(2×4) mixed-dimer phase of the bare GaP(001) surface, reaction Zn(CH3)2(g) → ZnCH3* + CH3* (dissociative adsorption; ZnCH3 goes to the P atom and CH3 to the Ga atom) at the two atoms of one dimer (bare Ga and bare P), 2.36 nm² cell; r2SCAN+rVV10; product-state bond length of the newly formed Zn–P bond: 2.23 Å; product-state bond length of the newly formed C–Ga bond: 1.97 Å
clean (2×2)-reconstructed InP(111)A surface, reaction Zn(C2H5)2(g) → ZnC2H5* + C2H5* (dissociative adsorption; ZnC2H5 goes to the P atom and C2H5 to the In atom) at two bonded surface atoms (bare In and bare P), 1.80 nm² cell; r2SCAN+rVV10; product-state bond length of the newly formed Zn–P bond: 2.40 Å; product-state bond length of the newly formed C–In bond: 2.20 Å